Computed values

Formula	Space group	System	Theory	Remark	Result
Ca4MgTe5	R-3m	-	PET-OMAD-S (machine-learned potential)	without LO-TO splitting	highest optical phonon frequency at Γ 245 cm-1
Co4Rh	I4/m	+2% biaxial strain in the (001) plane, other dimensions held	SevenNet-l3i5 (machine-learned potential)	-	strain energy 11.45 meV atom⁻¹; direction-averaged in-plane stress σip (positive for tension) 7.494 GPa
RhPtZnIn	Pmmm	-	r2SCAN	-	volume per atom 15.4 A^3/atom
CsRb2KH4	Cmmm	-	r2SCAN	-	εs 7.9
LaPtCuGa	No. 160	-	PBEsol	-	K0 90 GPa
Ge3SiO8	No. 71	-	PET-OMAD-S (machine-learned potential)	-	isotropic average of the lattice thermal conductivity tensor at 300 K 33.25 W/(m K); isotropic average of the lattice thermal conductivity tensor at 300 K in the absence of isotopic disorder 34.80 W/(m K)
Rb2AuI	No. 123	-	r2SCAN	-	volume per atom 39.3 A^3/atom
CuHg2InTeS3	No. 1	-	MACE-MPA-0 (machine-learned potential)	-	ΔEf -0.28 eV/atom
MgZn3Se2STe	No. 8	-	HSE06	-	average distance from the Mg site to its 4 nearest neighbors 2.578 Å
Cd4ZnSeTe4	No. 160	-	WC	-	calculated minimum vertical band gap 0.470 eV
MoRh2Al3	P4/mmm	-	r2SCAN	-	volume per atom 13.8 A^3/atom
Sc3Pt2	No. 164	-	r2SCAN	-	volume per atom 20.3 A^3/atom